DFT results

With PBEsol on r2SCAN geometries, we obtain for the model's 36 Ti atoms bonded to six N in the electrode in a stack of monoclinic HfO2(010) between TiN(001) electrodes with 3.7 more O per nm² (remark: atoms' shifts narrowly missed their lab check; one small model of the interface) a mean initial-state Ti 2p CLS relative to the average BE in the electrode interior of 0.06 eV, a minimum initial-state Ti 2p core-level shift relative to the mean line inside the electrode of -0.03 eV and a maximum Ti 2p initial-state CLS with respect to the average line position in the electrode interior of 0.15 eV.